DFT results

With transition-state theory on r2SCAN+rVV10, we obtain for the reaction HfCl4 → HfCl3* + Cl* at a full inhibitor layer of hexafluoroacetylacetone (enol) (bound by Hhfac → C5HO2F6* + ½ H2; 2.0 per nm²) on clean W(110) surface (cell footprint 1.48 nm², gas pressure set to 10 Pa) (remark: not checked against measurements; an unconfirmed saddle; with estimated vibrations) a log10 of the reverse rate constant in s⁻¹ (250 °C) of 11.3 and a log10 of the forward rate per site in s⁻¹, ignoring the reverse reaction (250 °C) of 4.1.

With transition-state theory on rev-vdW-DF2//r2SCAN+rVV10, we obtain for the reaction [C2H3O2]* + MoO2Cl2 → Cl* + [C2H3O2]MoO2Cl* at a full inhibitor layer of acetic acid (bound by AcOH → C2H3O2* + ½ H2; 5.6 per nm²) on pristine (100) surface of TiN (cell footprint 1.78 nm², gas pressure set to 10 Pa) (remark: not checked against measurements; from a constrained structure, not a true saddle; in the adsorbed product the ligand only bridges to the surface; with estimated vibrations) a log10 of the reverse rate constant in s⁻¹ (400 °C) of 10.1.